Simulation summary

Compound  Space group  System  Theory  Surface energy [J/m2]
Ni₅P₂ (101̄0)  P6₃cm  terminated by 2 Ni, with NiP₂ beneath  r²SCAN  1.63
Tb5Si3B  P63/mcm  (0001) surface, ending in half a plane of Tb2B over Tb3Si3  r²SCAN  1.03
Mo₆AgTe₆ (201̄)  C2/m  Te-terminated, with Te and Mo beneath  r²SCAN+rVV10  0.19
CuCo₂Y₂ (101)  Immm  terminated by half a layer of Cu, with Y beneath  r²SCAN  1.54
BiSiSe₃ (101̄7)  R3̄  Se-terminated, with Se (out of SiSe), Si (out of SiSe), BiSe and Se beneath  r²SCAN+rVV10  0.31
TbTlSe₂ (101̄10)  R3̄m  Se-terminated, with TlTb beneath  r²SCAN+rVV10  0.51
Hf₂S (011̄1)  P3̄m1  Hf-terminated, with S beneath  r²SCAN  1.43
Ag₂SrSi₂ (001)  I4/mmm  terminated by half a layer of Ag, with Si beneath  r²SCAN  1.22
C₁₂H₈Br₂FeN₄ (010)  Pnnm  N-terminated, with H beneath  r²SCAN+rVV10  0.15
Co₄Y₃B₄N₃ (001)  I4/mmm  N-terminated, with Y beneath  r²SCAN  1.20
Ca₂O₂F₂ (001)  C2/m  F-terminated, with Ca beneath  r²SCAN  0.45
NiO₂H₂ (0001)  P3̄m1  H-terminated, with O beneath  r²SCAN+U+rVV10  0.35